Simulation summary

Within optB86b-vdW, Ti6HfNb2In3 in Cmmm (remark: doubtful: it includes the strain energy of another functional's geometry) is found to have an energy of mixing from Ti2NbIn and Ti2HfIn in the P4/mmm structure of 7.39 meV/atom.